DFT results

When Ca3O9Si2Zr in P2_1/c is calculated with HSE06 hybrid DFT, the ε_∞ is 3.00, the refractive index is 1.73, the optical birefringence is 0.025, the optical reflectivity at photon energies below E_g is 0.072 and the electronic part of the polarisability (α_el) is 18.7 Å³ per formula unit. In the lab, Ca3O9Si2Zr (P21/c) shows a refractive index of 1.67 (baghdadite, single crystal, at 589 nm, greatest principal value, natural, about 11% Ti on Zr site).

When thortveitite-type yttrium disilicate is calculated with r2SCAN meta-GGA, the ε_∞ is 3.06, the ε_0 − ε_∞ is 5.62, the refractive index is 1.75, the optical birefringence is 0.063, the optical reflectivity at photon energies below E_g is 0.074 and the electronic part of the polarisability (α_el) is 13.9 Å³ per formula unit. Measurements on Y2Si2O7 (phase not stated) find a refractive index of 1.744 (at 589 nm, greatest principal value).